Q: What does r2SCAN+rVV10 give for fluorinated α-Al₂O₃(0001), with 15.3 bridging F per nm², after replacing 4.4 O per nm² by 2 F each (1.37 nm² slab cell) (remark: a rebuilt layer, which a real surface needn't reach)?
A: The vacuum potential energy step change from the unmodified surface, relative to the deep-slab potential is 0.92 eV.

Task: estimate the rev-vdW-DF2//r2SCAN+rVV10 result for aminated monoclinic HfO2(001), with 3.8 bridging NH2 and 3.8 bridging OH per nm², after adsorbing 3.8 HCl per nm² (1.05 nm² cell) (remark: a rebuilt layer, which a real surface needn't reach; the starting surface has a lower form).
Answer: vacuum potential energy step change from the unmodified surface, relative to the deep-slab potential -0.05 eV

Task: estimate the HSE06//r2SCAN+rVV10 result for rearranged fluorinated wurtzite ZnO(101̄0) with surface F, after 3.0 O/nm² are each replaced by 2 F (1.34 nm² slab cell) (remark: a rebuilt layer, which a real surface needn't reach).
Answer: vacuum potential energy step change from the unmodified surface, relative to the deep-slab potential 0.12 eV

Q: What does r2SCAN+rVV10 give for α-cristobalite SiO₂(101) (4.9 single silanols nm⁻²) following replacement of 3.7 OH nm⁻² by F (1.63 nm² slab cell)?
A: The vacuum potential energy step change from the unmodified surface, relative to the deep-slab potential is 0.68 eV.